Ge2As2Se (space group Cmc21), temperature: 600, bands: hse06, carriers: electrons, doping: 19; strained cells' stresses (r²SCAN+rVV10); longitudinal elastic stiffness given to AMSET 73 GPa
InSbSiO<sub>6</sub> (space group #149), temperature: 300; DFT-r2SCAN; phonon thermal conductivity κ<sub>ph</sub> in the direction where it is highest, from the Boltzmann equation with r2SCAN at 300 K 17.06 W/(m·K); lattice contribution to the thermal conductivity at 300 K (directional average, single isotope per element, r2SCAN + BTE) 16.71 W/(m·K); four-phonon contribution to the total scattering rate of heat-carrying phonons at 300 K (BTE, r2SCAN) 3.0 %; phonon mean free path at 50% cumulative lattice thermal conductivity at 300 K (BTE, r2SCAN) 68.0 nm; lattice thermal conductivity along the a axis at 300 K from the Boltzmann transport equation with r2SCAN 17.06 W/(m·K); lattice thermal conductivity along the b axis at 300 K (BTE, r2SCAN) 17.06 W/(m·K)
LiYSi (space group P63/mmc); DFT-PBEsol; formation energy per atom -0.57 eV per atom
Li<sub>3</sub>SrNiBi<sub>5</sub> (space group #11); r²SCAN+rVV10; magnetic moment per atom 0.00 μB/atom
Cs2RbVTe3Se (space group Pmn21), temperature: 300; r²SCAN+rVV10; lattice thermal conductivity along the c axis at 300 K (BTE, r2SCAN) 0.21 W/(m·K)
Cu<sub>2</sub>MgCr<sub>4</sub>S<sub>8</sub> (space group #166); DFT-r2SCAN; volume per atom 16.8 Å3/atom
rhombohedral perovskite LaAlO<sub>3</sub>, temperature: 300; DFT-r2SCAN; phonon thermal conductivity κ<sub>ph</sub> in the direction where it is highest, from the Boltzmann equation with r2SCAN at 300 K 10.97 W/(m·K); lattice contribution to the thermal conductivity at 300 K (directional average, single isotope per element, r2SCAN + BTE) 9.83 W/(m·K); four-phonon contribution to the total scattering rate of heat-carrying phonons at 300 K (BTE, r2SCAN) 10.1 %; phonon mean free path at 50% cumulative lattice thermal conductivity at 300 K (BTE, r2SCAN) 4.1 nm; lattice thermal conductivity along the a axis at 300 K from the Boltzmann transport equation with r2SCAN 9.24 W/(m·K); lattice thermal conductivity along the b axis at 300 K (BTE, r2SCAN) 9.24 W/(m·K) [lab value: thermal conductivity 0.32 W/(cm K) (single crystal, substrate at superconducting YBCO bolometer operating temperature)]
Bi<sub>2</sub>Ti<sub>2</sub>O<sub>7</sub> (space group #19); DD-r²SCANH with spin-orbit coupling; minimum direct energy gap less the fundamental gap with the dielectric-dependent hybrid DD-r²SCANH 0.00 eV
AlTiBO<sub>5</sub> (space group #14); r²SCAN+U; volume per atom 9.1 Å3/atom
CrCl<sub>2</sub> (space group #58); DFT-r2SCAN; highest Γ-point phonon frequency without LO–TO splitting 343 cm^-1; fraction of the total IR intensity in the strongest line 57 %; IR intensity of the strongest mode 224 km/mol per formula unit; total IR intensity per unit volume 5.63 km/mol per Å³; position of the strongest IR band 303 cm^-1
Bi<sub>4</sub>WO<sub>8</sub>Te (space group #111); Meep, on r²SCAN with the gap of HSE06; wire-grid polarizer extinction ratio at 248 nm 35.4 dB; wire grid polarizer transmission (248 nm) 44 %
(B<sub>3</sub>P<sub>4</sub>H<sub>16</sub>)(BF<sub>4</sub>) (space group #8), gap: HSE06, wavelength: 589, thickness: 500; an independent-particle absorption spectrum (r²SCAN+rVV10, shifted to HSE06's gap); theoretical energy of the absorption threshold above the fundamental gap 0.02 eV; refractive index at 589 nm 1.69; optical anisotropy Δn (589 nm) 0.131
MnIrSi3 (space group Pbcn); DFT-PBEsol; crystallographic density D<sub>x</sub> 8.47 g/cm³; energy above the convex hull of competing phases 9 meV/atom
Rb<sub>2</sub>NiAs<sub>2</sub> (space group #63); r²SCAN+rVV10; volume per atom 28.2 Å3/atom
ZrCoGe (space group #62); DFT-r2SCAN; formation energy per atom -0.69 eV per atom
LaB<sub>3</sub>O<sub>6</sub> (space group #173); DFT-r2SCAN; formation energy per atom -2.85 eV per atom